Within r²SCAN, Lu₂O₁₂WY₄ [P1̄, no. 2] is found to have a static relative permittivity of 23. Within HISS, PbSe₃Te₂Zn₄ [R3m, no. 160] is found to have an electron effective mass m* of 0.80 m0. ordered Ni₂Sn₀.₅Si₀.₅O₄ [F4̄3m, no. 216] was studied in GGA-PBEsol, where its magnetic moment equals 0.6 μB/atom. ordered KAlSe₁.₅Te₀.₅ [C2, no. 5] was studied in rMGGAC, where its hole conductivity effective mass (directional harmonic mean) equals 0.888 m0.